Simulation summary

crystal & symmetry & case & theory & remark & result \\
\hline
HexSH adsorbed on bare Mo(110) & - & coverage 0.89 per nm², intact & r2SCAN+rVV10 & at best metastable, as a reacted form is lower in r2SCAN+rVV10 & deformation energy of the surface 0.10 eV; molecular deformation energy on adsorption 0.07 eV; adsorbate-surface interaction energy E_int at the adsorbed geometry -2.40 eV; ΔEc,nl on adsorption (nonlocal dispersion term) -0.68 eV \\
a-InGaZnO4 (low density, 5.24 g/cc) & - & Ga atom (bonded to 4 O; 3.65 Å from the defect) at an O vacancy holding two H (charge 0; as two H on metals; the missing O was bonded to 2 Ga and 1 Zn; nearest metals Ga at 1.7 Å, Ga at 1.9 Å, Zn at 3.4 Å, In at 3.9 Å and Ga at 4.1 Å) & LAK on r2SCAN geometries & such values missed their lab check; a learned potential made the glass & gallium-71 quadrupolar coupling C_Q -10.4 MHz \\
the first transition state in the aqueous cleavage of the Si-N bond of Si(OH)3-NHCH3 (a cluster model of SiCN) by OH⁻ & - & 3 further explicit waters, etchant at 1 mol/L, associative path; at this point: Si-O forms and H transfer & ωB97M-V/SMD//B3LYP-D4 & - & Wiberg bond order between the central Si and the leaving N 0.73; IAO net charge q(Si) of the central atom 1.85 e; IAO atomic charge on the departing N atom -0.86 e; WBI of the forming Si–O bond 0.19 \\
bare Ru(0001) & - & N atom (bonded to H, and to 3 Ru of the surface) of intact adsorbed NH, coverage 0.99 per nm² & r2SCAN ΔSCF on r2SCAN+rVV10 geometries & - & N 1s core-level binding energy relative to EF (calibrated against one experimental peak) 397.62 eV \\
dissociation of adsorbed cyclo[C(O)CH2CH2CHCHCH2CH2CH] into cyclo[C(O)CH2CHCHCHCH2CH2CH]* and H* on Cu(111) & - & - & r2SCAN+rVV10//rev-vdW-DF2 & not checked against measurements & energy change of the surface reaction, each species adsorbed on its own 0.05 eV \\
the reaction cyclo[CH(SiCl)CHCHCHCH]* → cyclo[CH(Si)CHCHCHCH]* + Cl* on Ni/Si-terminated NiSi(111) & - & - & RPBE//rev-vdW-DF2 & not checked against measurements & energy change of the surface reaction, each species adsorbed on its own -0.68 eV \\
cubic Y2O3 & Ia-3 & interstitial Mo & G0W0@r2SCAN + r2SCAN relaxation energies & a lower state may be missing; less sure for a partly filled d or f shell; an unsure finite-size correction; the host's gap may be too narrow; not converged with the cell's size; not checked against measurements & transition level (+5/+6) above Ev 0.94 eV \\
aluminum and phosphorus co-doped HfO2, monoclinic P21/c polymorph, 6.25% and 6.25% of cation sites respectively & - & stress-free, one quasi-random Hf28Al2P2O64 cell & r2SCAN+rVV10 & not checked against measurements & smallest pseudocubic lattice constant 5.103 angstrom; second-longest pseudocubic lattice parameter 5.132 angstrom; longest pseudocubic lattice constant 5.306 angstrom \\
bare MgO (100) substrate & - & Si atom (in H9NSi3; bonded to 4 H and N, and to O of the surface) of reacted trisilylamine (rearranged), coverage 0.71 per nm² & HSE06 ΔSCF on r2SCAN+rVV10 geometries & its lab check passed, but had no case like this; other products may be lower & EB(Si 2p3/2) (adsorbate-free surface E_vac = 0, calibrated to one experimental line) 104.53 eV \\
Rh(CH3C(O)CHC(CH2)O)(C2H4)2 adsorbed on Rh(111) & - & - & optB88-vdW//rev-vdW-DF2 & the same calculation in rev-vdW-DF2 missed its lab check & E_form using solid Rh and CH4, H2O and H2 gases as references 7.59 eV \\
aqueous cleavage of the Si-Si bond of SiH2-SiH2 in the ring SiH2(SiH2)3 (a cluster model of amorphous silicon) by HF & - & 3 further explicit waters, etchant at 1 mol/L, associative path & DLPNO-CCSD(T)/CBS//B3LYP-D4 plus ωB97M-V/SMD solvation & this method missed its lab check & Gibbs energy of activation at 25 °C taken as the largest increase from the reactants or any preceding minimum 86.9 kJ/mol; log₁₀(k_TST/s⁻¹) per bond (25 °C, [etchant] = 1 M) -2.4 \\
gaseous Zr(MeCp)2(OMe)⁻ & - & singlet, anion of: methoxobis(methylcyclopentadienyl)zirconium & ωB97X-D3(BJ) & more diffuse functions might bind the anion more & length of the shortest bond between central Zr and ligand C 2.368 angstrom; longest center-to-ligand Zr–C distance 2.605 angstrom; Zr-O internuclear distance 2.023 angstrom; MeCp-Zr-MeCp angle 132 degrees; smallest MeCp-Zr-O angle 109 degrees; largest MeCp-Zr-O angle 119 degrees \\
antiparallel-stacked ZrSe2 bilayer in the AbC AcB configuration & - & under a vertical pressure of 8 GPa, sites lettered from the bottom, anions in capitals & optB86b-vdW & not checked against measurements; sensitive to the choice of valence shells & vertical distance between the nearest atomic planes of adjacent layers 2.533 angstrom \\
gas-phase EI fragmentation CoO(OH) + e⁻ → [Co(OH)]⁺ + O + 2e⁻ & - & - & ωB97M-V//ωB97X-D3(BJ) & not checked against measurements; unsure, as CCSD(T) disagrees & thermochemical threshold Eth(0 K) 12.15 eV \\
unsupported (100) nanosheet comprising 6 cationic layers of antipolar Pbca-ZrO2 & - & indexed on a 10.1 × 5.3 × 5.1 Å cell, 1×2 cell, bare & one-shot HSE06 on r2SCAN+rVV10 orbitals and geometries & not checked against measurements; the k-mesh can miss a band edge & ionisation energy (mean of both faces) 8.13 eV; EA (average of both surfaces) 2.86 eV; theoretical band gap (counting any surface states) 5.3 eV \\
interstitial H in amorphous In-Ga oxide (In:Ga = 3:1) & - & - & r2SCAN + transition-state theory & a learned potential made the glass; the activation energy is too high, to judge by measurements & standard deviation over samples of the activation energy of the defect's diffusivity at charge +1, 100 to 400 °C 0.22 eV \\
the reaction HCOOH* → HCO* + OH* on Ir(111) & - & - & RPBE//rev-vdW-DF2 & - & ETS − EIS, with the adsorbed reactant as initial state 0.68 eV; ETS − E(gas-phase reactant) 0.62 eV \\
β-ZrF4 (100) surface & - & reaction ZrH2* + F* + SiH4(g) → ZrH3* + SiH3F(g) at a top Zr atom (originally bonded to 6 F), 1.54 nm² cell & r2SCAN+rVV10 & not checked against measurements & reaction energy of the ligand uptake step 1.07 eV \\
Mo occupying a single Si vacancy 3.5 Å below the δ-Ni2Si(100) surface with Ni termination & - & axes b < a < c & RPBE on rescaled rev-vdW-DF2 geometries & the same calculation in rev-vdW-DF2 missed its lab check on pure metals; the clean slab may be magnetic; metastable, as a structure with a displaced host atom lies lower & E_f(Mo_Si) with respect to solid Mo and Si 2.66 eV \\
1.56 at.% C-substituted Ge (Fd-3m, impurity density 6.8×10²⁰ cm⁻³) & - & periodic array of neutral dopants, at the undoped r2SCAN lattice, no spin-orbit coupling, conduction band edge taken at L & HSE06 on r2SCAN geometries & not checked against measurements & number of free carriers per dopant atom in the host bands 0.00 \\
N_O defect in a-In-Ga-Zn-O with a cation ratio of In:Ga:Zn = 3:2:1 & - & at an O site originally bonded to Ga at 1.91 Å, In at 2.17 Å, In at 2.21 Å, Zn at 2.24 Å & HISS & a learned potential made the glass; not checked against measurements, and a related check on crystals missed; one site in one model & transition level (-1/+1) below Ec 1.50 eV; transition level (-1/+1) above Ev 1.86 eV \\
gaseous SiH2=NH & - & name: silanimine & B2GP-PLYP-D3(BJ)//ωB97X-D3(BJ) & not checked against measurements & anion vertical electron detachment energy (VEDE) 1.05 eV \\
LaIr5 & P6/mmm & r2SCAN structure & LAK + Boltzmann transport with a constant mean free path & the same calculation in r2SCAN missed its lab check & Hall carrier concentration nH at 295 K (from the magnitude of the mean RH) 3.95 ×10²² cm⁻³; μ_Hall/ℓ (T = 295 K, MFP ℓ in nm) 2.03 cm2/V·s \\
Si(100)-(2×1), with one F on each dimer atom & - & etch step F2(g) → F (on a further Si) + F (on the site's neighbour Si and a further Si), with the surface's Si-Si parted (the first reaction of F2 near the C-Si back bond of (*Si)2CF2; once the site has reacted with 1 F2; C in place of the reacting Si atom), 1.18 nm² cell & rev-vdW-DF2//r2SCAN+rVV10 & not checked against measurements & adsorption energy of the pre-reaction complex (negative if exothermic) -0.10 eV; ΔE (separated reactants → product) -5.94 eV \\